r²SCAN-D4/SMD//B3LYP-D4 gives wet-chemical scission of the organosilicate low-k model compound Si(OH)F2–CH3 at its Si–C bond by OH⁻ plus N(CH3)4⁺ in aqueous medium (3 additional explicit water molecules, 1 M preassociated etchant, associative pathway) (remark: this method missed its lab check; the change with temperature is unreliable) a log10 of the per-bond transition state theory rate in s⁻¹ at 80 °C with 1 M preformed etchant complex of -6.8.

rev-vdW-DF2 gives the ALD surface step CH3CH2OH* + F* → CH3CH2O* + HF* on Ru(0001) with 11.8 nm⁻² of preadsorbed F (slab area 1.02 × 10⁻¹⁴ cm² per cell) (remark: this method missed its lab check on clean surfaces' barriers) a barrier height from the separately adsorbed reactants of 1.25 eV.

PBE0-D3(BJ)/SMD//B3LYP-D4 predicts that the aqueous cleavage of the Si-N bond of Si(CH2SiH3)(OH)2-NHSiH3 (a cluster model of SiCN) by F⁻ with NH4⁺ (3 further explicit waters, etchant at 1 mol/L, its parts already together, associative path) (remark: this method missed its lab check) has a relative free energy of the product complex (PC) at 25 °C, with the sum of the isolated reactants set to zero of -10.5 kJ mol⁻¹.

r²SCAN gives the hydrogen–magnesium complex (H_i–Mg_C) in cubic carbon in Fd-3m, #227 (charge -1, Cs symmetry, local vibrational mode: the 3rd highest of 4, mostly of atoms other than the defect's H and Mg) (remark: may depend on the cell's size and k-points) a kinetic energy fraction of the mode localized on the smaller contributor of the 2 C neighbors at 2.00 Å from the defect Mg of 0.03.

HSE predicts that Hf on Al's site next to interstitial H in α-Al2O3 in R-3c (charge -1, spin 1/2, about C1 symmetry, nucleus: H with 1 Al at 1.69 Å and 1 Hf at 1.76 Å, part of the defect, 1.76 Å from the atom with the most spin) has a ¹H isotropic hyperfine coupling constant of -21.2 MHz, a T(¹H) (A∥ = A_iso + 2T) of 6.92 MHz, a ∫(ρ↑ − ρ↓) dV over the atom's Voronoi cell of 0.068 electrons, an atomic s spin population ρ_s (PAW sphere) of -0.005 electrons and a net p-electron spin within the atom's projector augmented-wave sphere of 0.002 electrons.

RPBE//rev-vdW-DF2 predicts that AlH2(N(CH3)2)* → AlH2* + N(CH3)2* on the Al-terminated NiAl(100) surface (remark: this method puts whole depositions too far uphill) has a reaction energy for separately adsorbed reactants and products of -0.10 eV.

RPBE//rev-vdW-DF2 gives the surface reaction NH3(ads) → NH2(ads) + H(ads) on Ir(211) precovered with 1.6 ethylcyclopentadienyl groups per nm² (slab area 1.82 × 10⁻¹⁴ cm² per cell) (remark: the clean surface's cell may differ in width) a ΔΔE_TS (covered − clean, each vs. gas phase) of 0.30 eV.

HSE predicts that 2 added H at a regular Ge-Ge bond near the GeO2/Ge(001) interface (depth in Ge = 1.1 Å, relative to interface 1) (remark: one site in one model; shallow levels aren't counted; the passivant doesn't stay bonded at the defect; its depth differs with its charge) has a charge state of lowest formation energy with E_F at the germanium valence band edge of 2 e and a q at E_F = E_CBM of Ge of 0.00 e.